Computed values

DFT (LDA) gives CuAgGe2P2S2 (Pm) (remark: doubtful: it includes the strain energy of another functional's geometry) an alloy formation enthalpy from the R3m parent compounds CuGePS and AgGePS of 13.33 meV atom⁻¹.

DFT (r2SCAN) predicts that Cu3AgGe4P4S4 (#160) has an alloy formation enthalpy from the R3m parent compounds CuGePS and AgGePS of 14.46 meV atom⁻¹.